## MoSi2 [No. 139], bound S–vacancy pair, with the vacancy on the Si site,
PBEsol on rescaled r2SCAN geometries results
remark: not checked against measurements
log10 of the vacancy concentration per host atom required to trap 50% of the S at 100 °C: -98.1
log10 of the vacancy concentration per host atom required to trap 50% of the S at 400 °C: -54.3
log10 of the vacancy concentration per host atom required to trap 50% of the S at 800 °C: -34.0

## MoN [Pnma], S trapped at a vacancy of Mo
r2SCAN+rVV10 on rescaled r2SCAN geometries results
remark: not checked against measurements; the small cell strains the interstitial, raising its energy
log10 of the vacancy concentration per host atom required to trap 50% of the S at 100 °C: -20.2
log10 of the vacancy concentration per host atom required to trap 50% of the S at 400 °C: -11.2
log10 of the vacancy concentration per host atom required to trap 50% of the S at 800 °C: -7.0

## WN [No. 221], bound S–vacancy pair, with the vacancy on the W site,
r2SCAN+rVV10 on rescaled r2SCAN geometries results
remark: not checked against measurements; the lowest interstitial has a host atom off its site, which may take a high barrier to reach; in the undisturbed crystal it would dissolve less, bind to vacancies more strongly and perhaps move faster
log10 of the vacancy concentration per host atom required to trap 50% of the S at 100 °C: -49.8
log10 of the vacancy concentration per host atom required to trap 50% of the S at 400 °C: -27.9
log10 of the vacancy concentration per host atom required to trap 50% of the S at 800 °C: -17.7

## ZrN [No. 225], bound S–vacancy pair, with the vacancy on the Zr site,
PBEsol on rescaled r2SCAN geometries results
remark: not checked against measurements; the lowest interstitial has a host atom off its site, which may take a high barrier to reach; in the undisturbed crystal it would dissolve less, bind to vacancies much more strongly and perhaps move faster; the small cell strains the interstitial, raising its energy
log10 of the vacancy concentration per host atom required to trap 50% of the S at 100 °C: -33.7
log10 of the vacancy concentration per host atom required to trap 50% of the S at 400 °C: -18.7
log10 of the vacancy concentration per host atom required to trap 50% of the S at 800 °C: -11.8

## IrSi [Pnma], S trapped at a vacancy of Si
r²SCAN results
remark: not checked against measurements
log10 of the vacancy concentration per host atom required to trap 50% of the S at 100 °C: -62.0
log10 of the vacancy concentration per host atom required to trap 50% of the S at 400 °C: -34.7
log10 of the vacancy concentration per host atom required to trap 50% of the S at 800 °C: -22.1

## Ta [No. 229], bound vacancy–sulfur pair
r²SCAN results
remark: not checked against measurements
log10 of the vacancy concentration per host atom required to trap 50% of the S at 100 °C: -35.9
log10 of the vacancy concentration per host atom required to trap 50% of the S at 400 °C: -20.4
log10 of the vacancy concentration per host atom required to trap 50% of the S at 800 °C: -13.2